First-principles data

Zr3Ta on amorphous HfO2 / r2SCAN meta-GGA (remark: a learned potential made the glass; this method failed a lab check: effective work function on HfO₂) / effective work function 3.47 eV
Ti$_3$W/a-ZrO$_2$ gate stack / r2SCAN meta-GGA (remark: a learned potential made the glass; this method failed a lab check: effective work function on HfO₂) / effective work function 3.78 eV
Zr$_3$Si/a-HfO$_2$ gate stack / r2SCAN meta-GGA (remark: a learned potential made the glass; this method failed a lab check: effective work function on HfO₂) / effective work function 3.58 eV
HfPt/a-HfO$_2$ gate stack / r2SCAN meta-GGA (remark: a learned potential made the glass; this method failed a lab check: effective work function on HfO₂) / effective work function 3.59 eV
Be$_3$Ni/a-SiO$_2$ gate stack / r2SCAN meta-GGA (remark: a learned potential made the glass) / effective work function 3.95 eV / work function of the parted electrode 4.30 eV / unrelaxed work of separation 1.61 J/m²
Ta$_3$Pt/a-HfO$_2$ gate stack / r2SCAN meta-GGA (remark: a learned potential made the glass; this method failed a lab check: effective work function on HfO₂) / effective work function 3.78 eV
AuBi/a-SiO$_2$ gate stack / r2SCAN meta-GGA (remark: a learned potential made the glass) / effective work function 4.01 eV / work function of the parted electrode 4.05 eV / unrelaxed work of separation 0.041 J/m²
Sb$_3$Rh/a-SiO$_2$ gate stack / r2SCAN meta-GGA (remark: a learned potential made the glass) / effective work function 4.41 eV / work function of the parted electrode 4.41 eV / unrelaxed work of separation 0.033 J/m²
Re$_3$Zr/a-SiO$_2$ gate stack / r2SCAN meta-GGA (remark: a learned potential made the glass) / effective work function 3.81 eV / work function of the parted electrode 3.42 eV / unrelaxed work of separation 2.29 J/m²
Zn$_3$Sn/a-HfO$_2$ gate stack / r2SCAN meta-GGA (remark: a learned potential made the glass; this method failed a lab check: effective work function on HfO₂) / effective work function 3.98 eV
AuSi/a-HfO$_2$ gate stack / r2SCAN meta-GGA (remark: a learned potential made the glass; this method failed a lab check: effective work function on HfO₂) / effective work function 3.81 eV
HfMn on amorphous HfO2 / r2SCAN meta-GGA (remark: a learned potential made the glass; this method failed a lab check: effective work function on HfO₂) / effective work function 3.59 eV
HfSr on amorphous ZrO2 / r2SCAN meta-GGA (remark: a learned potential made the glass; this method failed a lab check: effective work function on HfO₂) / effective work function 3.56 eV
GaMn/a-ZrO$_2$ gate stack / r2SCAN meta-GGA (remark: a learned potential made the glass; this method failed a lab check: effective work function on HfO₂) / effective work function 4.02 eV
AlPb/a-SiO$_2$ gate stack / r2SCAN meta-GGA (remark: a learned potential made the glass) / effective work function 3.83 eV / work function of the parted electrode 3.83 eV / unrelaxed work of separation 0.175 J/m²
Lu3Tc on amorphous ZrO2 / r2SCAN meta-GGA (remark: a learned potential made the glass; this method failed a lab check: effective work function on HfO₂) / effective work function 3.58 eV
CoSi on amorphous ZrO2 / r2SCAN meta-GGA (remark: a learned potential made the glass; this method failed a lab check: effective work function on HfO₂) / effective work function 4.11 eV
Nb$_3$Be/a-HfSiO$_4$ gate stack / r2SCAN meta-GGA (remark: a learned potential made the glass; this method failed a lab check: effective work function on HfO₂) / effective work function 4.13 eV
ScTa/a-ZrO$_2$ gate stack / r2SCAN meta-GGA (remark: a learned potential made the glass; this method failed a lab check: effective work function on HfO₂) / effective work function 3.67 eV
Al/a-Al$_2$O$_3$ gate stack / r2SCAN meta-GGA (remark: a learned potential made the glass; this method failed a lab check: effective work function on HfO₂) / effective work function 3.76 eV
PdSn/a-Al$_2$O$_3$ gate stack / r2SCAN meta-GGA (remark: a learned potential made the glass; this method failed a lab check: effective work function on HfO₂) / effective work function 4.21 eV
Ir/a-HfO$_2$ gate stack / r2SCAN meta-GGA (remark: a learned potential made the glass; this method failed a lab check: effective work function on HfO₂) / effective work function 4.73 eV
YZn/a-HfO$_2$ gate stack / r2SCAN meta-GGA (remark: a learned potential made the glass; this method failed a lab check: effective work function on HfO₂) / effective work function 3.23 eV
MnPb on amorphous HfO2 / r2SCAN meta-GGA (remark: a learned potential made the glass; this method failed a lab check: effective work function on HfO₂) / effective work function 4.08 eV